| formula | space group | system | functional | result |
|---|---|---|---|---|
| Ni₈O₇ (nickel oxide) | #164 | - | DFT-r2SCAN | net magnetization 0.00 Bohr magnetons per atom |
| LuMg2 | Fd-3m | - | DFT-r2SCAN | net magnetization 0.00 Bohr magnetons per atom |
| Sc₂Hf₄Ta₂C₇ (scandium hafnium tantalum carbide) | #164 | - | DFT-r2SCAN | ρ_calc 10.64 g cm⁻³; energy above the convex hull of competing phases 9 meV per atom; cohesive energy (E_coh) 7.78 eV/atom; total density of states (TDOS) at E_F 0.23 per eV per atom |
| Sr-Ca-Ni compound SrCaNi₄ | #216 | - | DFT-r2SCAN | rigidity modulus 37 GPa; Young's modulus of elasticity 97 GPa |
| Ba-Cu-Al compound BaCu₁₁Al₂ | #72 | - | DFT-r2SCAN | formation energy per atom -0.10 eV/atom |
| Tc₂Ru₁₂Rh₂Si₁₆H | #107 | no spin | DFT-r2SCAN | V/N 12.2 A^3/atom |
| Fe2TiSi | F-43m | - | DFT-r2SCAN | highest magnetic moment on any atom 2.64 μ_B; magnetic polarization J 1.04 T; magnitude of the spin polarization at the Fermi level 62 %; FM stabilisation energy against the most favourable competing order 9 meV per magnetic atom |
| Hg₂InNbO₆ (mercury indium niobium oxide) | #148 | - | DFT-r2SCAN | formation energy per atom -1.59 eV/atom |